crystal  symmetry  system  theory  remark  result
Pd-In compound Pd5In  P-6m2  -  optB86b-vdW  -  DOS near E_F (about ±0.2 eV) 1.553 states/eV per atom
lanthanum calcium silicide (LaCaSi4)  I-4m2  -  r2SCAN  -  DOS near E_F (about ±0.2 eV) 0.298 states/eV per atom; polarization-averaged intraband plasma energy 4.187 eV; ω_p (basal plane) 4.801 eV; bare c-axis plasma frequency ω_p,c 2.545 eV; directionally averaged resistivity–mean free path product 21.08 10⁻¹⁶ Ω m²; in-plane ρλ product 17.37 10⁻¹⁶ Ω m²
Fe3CoMn2  P4/mmm  at 10 GPa  r2SCAN  doubtful  DOS near E_F (about ±0.2 eV) 0.743 states/eV per atom; spin polarisation near the Fermi level -7.31 %; max. atomic spin moment m_s 2.634 μ_B
TiN  P-6m2  -  LDA  -  DOS near E_F (about ±0.2 eV) 0.959 states/eV per atom; average Fermi velocity 2.321 10⁵ m/s; spin polarisation near the Fermi level 4.11 %; max. atomic spin moment m_s 0.108 μ_B